Simulation summary

Cs2InGaSe4 (I-42m) was studied in GGA-PBEsol (remark: without LO-TO splitting), where its highest zone-center phonon equals 249 cm-1. Within PET-MAD-S 1.6 (machine-learned potential), trigonal Cd2SeTe (No. 156) (under biaxial strain of -0.5% in the (11-20) plane) (remark: without LO-TO splitting) is found to have a highest zone-center phonon of 171 cm-1. Within PET-MAD-S 1.6 (machine-learned potential), cubic PbTlI3 (No. 221) (pressure: 6 GPa) (remark: without LO-TO splitting) is found to have a highest zone-center phonon of 164 cm-1. rhombohedral Zn6MgSe7 (No. 160) was studied in PET-MAD-S 1.6+D3(BJ) (machine-learned potential) (remark: without LO-TO splitting), where its highest zone-center phonon equals 342 cm-1.